Computed values

phosphorus triiodide, two-dimensional crystal; DFT-HSE06; EA 3.86 eV
ZrSnSe4, sheet, +3% biaxial strain in its plane; DFT-r2SCAN; EA 6.24 eV